r2SCAN+U predicts that Sr2NiO4 (strontium nickel oxide) (I4/mmm, #139) has a formation energy from the elements of -2.2 eV/atom.
HSE06 predicts that Li4Ti5O12 (lithium titanium oxide) (C2/c, #15) has a formation energy from the elements of -3.0 eV/atom.
r2SCAN+U gives manganese(II) arsenate (P21/c, #14) a formation energy from the elements of -1.8 eV/atom. In the lab, Mn3(AsO4)2 (phase not stated) shows a formation enthalpy of -2366.3 kJ/mol (single crystal, 298.15 K).
r²SCAN gives CrCoAs (P-62m) a formation energy from the elements of -0.2 eV/atom.
r²SCAN predicts that inverse spinel magnesium orthotitanate (Imma, #74) has a formation energy from the elements of -3.1 eV/atom. Measurements on Mg2TiO4 (Fd-3m) find a formation enthalpy of -2165 kJ/mol (298 K).
r²SCAN predicts that CsSmS2 (cesium samarium sulfide) (P63/mmc, #194) has a formation energy from the elements of -2.1 eV/atom.
r²SCAN predicts that Li2SiSe2S (Cmc21, #36) has a formation energy from the elements of -1.1 eV/atom.
r²SCAN gives barium tetragermanate-type BaSi4O9 (P321, #150) a formation energy from the elements of -3.1 eV/atom.
r²SCAN gives the Ni-Cu-Sn compound NiCu2Sn3 (Cmmm, #65) a formation energy from the elements of 0.0 eV/atom.
r²SCAN gives KHf3N4 (potassium hafnium nitride) (R-3m, #166) a formation energy from the elements of -1.7 eV/atom.
r2SCAN+D4 gives Nb9HfC2P7SBr (R3m, #160) a formation energy from the elements of -1.1 eV/atom.
r2SCAN+rVV10 gives rock-salt yttrium monotelluride (Fm-3m, #225) a formation energy from the elements of -1.5 eV/atom.
r2SCAN+rVV10 gives AuZrHfGe3Te (P4/nmm, #129) (no spin) a formation energy from the elements of -0.6 eV/atom.
r²SCAN predicts that RhPtAs (rhodium platinum arsenide) (P-62m, #189) has a formation energy from the elements of -0.3 eV/atom.
r2SCAN+U gives Ba4AgMo5O20 (barium silver molybdenum oxide) (P-1, #2) a formation energy from the elements of -2.4 eV/atom.
r²SCAN gives Ti9Ir7N2 (titanium iridium nitride) (Pm-3m, #221) a formation energy from the elements of -1.0 eV/atom.
r2SCAN+rVV10 predicts that Mo2CCl2 (P-3m1) has a formation energy from the elements of -0.6 eV/atom.
r2SCAN+rVV10 gives the Ba-La-Zn compound Ba2La3Zn4 (I4/mmm, #139) a formation energy from the elements of -0.2 eV/atom.
r²SCAN gives Mg3Pt3Au2B (Pmc21) a formation energy from the elements of -0.6 eV/atom.
r2SCAN+rVV10 gives Cd3TeI4 (I-4m2) a formation energy from the elements of -0.6 eV/atom.
r2SCAN+rVV10 gives MgLiCs2AsTe (P21/m, #11) a formation energy from the elements of -1.0 eV/atom.
r²SCAN gives MAB phase AlMo2B2 (Cmmm, #65) a formation energy from the elements of -0.5 eV/atom.
PBEsol predicts that CsTi4Mo6In4 (P4/mmm) has a formation energy from the elements of -0.1 eV/atom.
r²SCAN gives Y2ReO6 (yttrium rhenium oxide) (P42/mnm, #136) a formation energy from the elements of -2.9 eV/atom.
r²SCAN gives AcFe9Si4 (actinium iron silicide) (I4/mcm, #140) a formation energy from the elements of -0.3 eV/atom.
r2SCAN+rVV10 gives alpha-Hg3S2Cl2 (I213) a formation energy from the elements of -0.6 eV/atom.
r²SCAN predicts that the Co-Rh-Pt compound CoRhPt (P3m1, #156) has a formation energy from the elements of 0.0 eV/atom.
r2SCAN+rVV10 predicts that CaMnB2O6 (R-3, #148) has a formation energy from the elements of -2.7 eV/atom.
r2SCAN+U gives Li2Ni23O24 (lithium nickel oxide) (R-3m, #166) a formation energy from the elements of -1.3 eV/atom.
PBE0 predicts that Al7Lu7PbCaO24 (P1, #1) has a formation energy from the elements of -3.2 eV/atom.
r2SCAN+rVV10 predicts that CaH3IO6 (R3, #146) has a formation energy from the elements of -1.2 eV/atom.
r²SCAN gives Y2Hf2NbN6 (C2/m) a formation energy from the elements of -1.7 eV/atom.